formula	space group	functional	remark	net magnetic moment [μB/atom]
Eu6N3Br2F	P-3m1, no. 164	r²SCAN+rVV10	the magnetic order is undecided	1.17
MnZnAs	P2_1/m, no. 11	r²SCAN	-	0.00
Pd6Cu2B	P-3m1, no. 164	r²SCAN	-	0.00
YNbO4	P2/c	GGA-PBEsol	-	0.00
Na2AuBi	F-43m, no. 216	r²SCAN	-	0.00
ScRh2In	Fm-3m, no. 225	r²SCAN	-	0.00
Ti2MnAl	F-43m	GGA-PBE	-	0.00
Sr2LuTa3O11	P2_1/m, no. 11	HSE	-	0.00
C15 LaOs2	Fd-3m, no. 227	r²SCAN	-	0.00
SrPb3S4	Pm-3m	r²SCAN+rVV10	-	0.00
SrBe2(PO4)2	P-3	r²SCAN	-	0.00
YBr	R-3m, no. 166	r²SCAN+D4	-	0.43